DFT results

(3 1 1)-oriented C15 V2Ta surface [Fd-3m, no. 227] by r²SCAN → E_surf 2.85 J/m2